Calculated properties

When the reaction O-Ni(C5H5)* + N2H4 → O-Ni(NHNH2)* + CpH (co-reactant's ligand exchange; following O-H* + NiCp2 → O-Ni(C5H5)* + CpH; the grafted Ni is bonded to one O of the surface) on α-cristobalite SiO2(101) with 4.9 single silanols per nm² (1.63 nm² cell) is calculated with transition-state theory on rev-vdW-DF2//r2SCAN+rVV10 (remark: r2SCAN+rVV10 missed its lab check on barriers), the log10 of the gas-surface reaction rate in s⁻¹ per free site at a reactant gas pressure of 1 Torr and 200 °C is -6.5, the log10 of the gas-surface reaction rate in s⁻¹ per free site at a reactant gas pressure of 1 Torr and 300 °C is -5.3, the log10 of the gas-surface reaction rate in s⁻¹ per free site at a reactant gas pressure of 1 Torr and 400 °C is -4.4, the base-10 logarithm of the rate constant (s⁻¹) at 100 °C, with the adsorbed state as the initial state is -9.2, the base-10 logarithm of the rate constant (s⁻¹) at 200 °C, with the adsorbed state as the initial state is -4.6 and the base-10 logarithm of the rate constant (s⁻¹) at 300 °C, with the adsorbed state as the initial state is -1.6.
When the reaction H2 → H* + H* (dissociative adsorption) on bare Ge(100), with buckled dimers (p(2×2)) (1.28 nm² cell) is calculated with transition-state theory on RPBE//r2SCAN+rVV10 (remark: r2SCAN+rVV10 missed its lab check on barriers), the log10 of the gas-surface reaction rate in s⁻¹ per free site at a reactant gas pressure of 1 Torr and 100 °C is -7.1, the log10 of the gas-surface reaction rate in s⁻¹ per free site at a reactant gas pressure of 1 Torr and 200 °C is -4.9, the log10 of the gas-surface reaction rate in s⁻¹ per free site at a reactant gas pressure of 1 Torr and 300 °C is -3.4 and the log10 of the gas-surface reaction rate in s⁻¹ per free site at a reactant gas pressure of 1 Torr and 400 °C is -2.4.